First-principles data

formula	symmetry	functional	result
ordered SrSe₀.₇₅Te₀.₂₅	I4/mmm, #139	DFT (LDA)	calculated smallest direct gap 1.928 eV
VNa₂KO₄	I4̄2m, #121	DFT-r2SCAN	calculated band gap 4.3 eV
Ag3As	Pmmn	DFT-r2SCAN	volume 18 Å³/atom
Pd₂PtTi	P4/mmm, #123	mBEEF	volume 15 Å³/atom